DFT results

Measurements on La2(CN2)3 (phase not stated) find a formation enthalpy of -229 kcal/mol, or -0.903 eV/atom (298 K). La₂(CN₂)₃ [R3̄c] was studied in DFT (r2SCAN), where its E_form equals -0.88 eV per atom.